First-principles data

When Bi3In (P-3m1, no. 164) is calculated with r2SCAN+rVV10, the net magnetic moment is 0.00 μB per atom. We ran r2SCAN+U on AuCuO2 (P21/c, no. 14) and found that its net magnetic moment is 0.00 μB per atom. We ran DFT (r2SCAN) on Li3Mg4Al3 (P63/mmc) and found that its net magnetic moment is 0.00 μB per atom. When FO2YZn (R3m, no. 160) is calculated with DFT (r2SCAN), the net magnetic moment is 0.00 μB per atom. We ran DFT (r2SCAN) on Fe9Ga2Ge3Te8 (P3m1) (remark: the magnetic order is undecided) and found that its net magnetic moment is 0.68 μB per atom. When LaNiRuP2 (I-4m2) is calculated with DFT (r2SCAN) (remark: the magnetic order is undecided), the net magnetic moment is 0.11 μB per atom. We ran r2SCAN+U on O6V5 (P-1, no. 2) and found that its net magnetic moment is 0.00 μB per atom. When Cl2Ni (P-3m1, no. 164) is calculated with HSE06+D3, the net magnetic moment is 0.00 μB per atom. When Ga6TeSe4S4 (Pmmn) is calculated with HSE06+D3, the net magnetic moment is 0.00 μB per atom. We ran hybrid DFT (HSE06) on Be4Te5Zn (I-4, no. 82) and found that its net magnetic moment is 0.00 μB per atom. We ran DFT (r2SCAN) on Al6Mg5O14 (P2/m, no. 10) and found that its net magnetic moment is 0.00 μB per atom. When CMoN3NbTa2 (P3m1, no. 156) is calculated with DFT (r2SCAN), the net magnetic moment is 0.00 μB per atom. When CuO2Yb (R-3m, no. 166) is calculated with r2SCAN+U (remark: the magnetic order is undecided), the net magnetic moment is 0.25 μB per atom. When CsCuSe3Zr (Cmcm, no. 63) is calculated with r2SCAN+rVV10, the net magnetic moment is 0.00 μB per atom. When AlHf4S8 (F-43m, no. 216) is calculated with r2SCAN+rVV10, the net magnetic moment is 0.00 μB per atom. When LuTe3 (Cmcm, no. 63) is calculated with rev-vdW-DF2, the net magnetic moment is 0.00 μB per atom.